{"compound": "YLuCl3F3", "space_group": "Fmm2", "method": "AM05", "remark": "doubtful: it includes the strain energy of another functional's geometry", "mixing energy relative to YLuF6 and YLuCl6 in the Fm-3m structure [meV per atom]": 8.689}